Computed values

TaScS2 [P-6m2] was studied in PET-OMat-S (machine-learned potential), where its E_f equals -0.94 eV atom⁻¹.
Ti2VC3 [I4/mmm] was studied in LDA, where its DOS within ~0.2 eV of EF equals 0.346 states/eV per atom, its Voigt–Reuss–Hill shear modulus equals 213.1 GPa, its isotropic Young's modulus in the Voigt–Reuss–Hill (VRH) scheme equals 517.4 GPa, its elastic modulus C11 equals 565.8 GPa, its elastic modulus C12 equals 202.4 GPa and its elastic modulus C13 equals 132.6 GPa.
NaCl-type barium monoselenide (at 1 gigapascals) was studied in PBEsol, where its K0 equals 45 GPa. Measurements on BaSe (Fm-3m) at ambient pressure find a bulk modulus of 41.5 GPa.
Cs2TeI6 [Fm-3m] (at 0.5 GPa) was studied in PBEsol (remark: without LO-TO splitting), where its top zone-centre optical mode equals 166 cm^-1.
Within PW91, titanium nickel stannide (TiNiSn) [F-43m] (cell parameters taken from HfNiSn) is found to have a max. atomic spin moment ms of 0.000 μB.
Within r²SCAN, sodium azide (NaN3) [R-3m] (ε_[0001] = +2%, uniaxial) is found to have a hole conductivity effective mass (directional harmonic mean) of 2.151 m₀, a total energy per atom referenced to zero strain of 1.696 meV/atom and a uniaxial stress σ (positive in tension) of 1.849 GPa.
elpasolite dipotassium sodium aluminum hexafluoride was studied in PBEsol, where its unit-cell parameter a equals 8.118 Å, its mass density equals 3.007 g cm⁻³ and its average nearest-neighbor distance equals 2.074 Å. In experiments on K2NaAlF6 (Fm-3m), a = 8.122 Å (cubic elpasolite) and the density is 3.002 g/cm³ (elpasolite, calculated from X-ray cell).
Within PBEsol, antifluorite dilithium selenide is found to have a unit-cell parameter a of 5.978 Å, a mass density of 2.888 g cm⁻³, an average nearest-neighbor distance of 2.588 Å, a shortest center-to-vertex distance in the Li coordination polyhedron of 2.588 Å and a first-shell Li bond distance (max.) of 2.588 Å. In the lab, it shows a = 6.002 Å (antifluorite) and a density of 2.91 g/cm³.